LDA predicts that ordered AgAsS₁.₅TeSe₀.₅ (Cm, monoclinic) (remark: doubtful: the cell and its end members may not have kept one structure) has an enthalpy of mixing ΔH_mix from the Cm end members Ag₂As₂S₃Te₃ and Ag₂As₂S₃Se₃ of 6.911 meV atom⁻¹.